Calculated properties

The etch step (*O)3Si(CH3) + HCl(g) → (*O)3SiCl + CH4(g) (HCl replacing CH3) on a-SiO2 with 4.1 Si-CH3 groups/nm² (at the Si that starts bonded to O at 1.62, O at 1.64, O at 1.67 and C at 1.85 Å, whose 1.85 Å bond breaks, 1.45 nm² cell) was studied in HSE06-D3(BJ)//r²SCAN+rVV10 (remark: r2SCAN+rVV10 missed its lab check on barriers; may include the release of crowding strain; one patch of a glass that a learned potential made; one site of one small amorphous model), where its forward barrier from the adsorbed state equals 2.00 eV, its barrier height relative to the separated reactants equals 1.67 eV and its ΔE‡_rev (adsorbed products → TS) equals 2.93 eV.
The etch step (*Si)GeHCl2 → *SiCl + GeHCl(g) (GeHCl leaving) on (111) surface of silicon with one H atop every top-layer Si atom (1.15 nm² cell) was studied in r²SCAN+rVV10 (remark: this method missed its lab check on barriers), where its energy barrier equals 1.34 eV, its Ea,reverse relative to an intermediate equals 0.53 eV and its effective activation energy Ea,eff (largest uphill climb from any state to a later one, desorption included) equals 1.46 eV.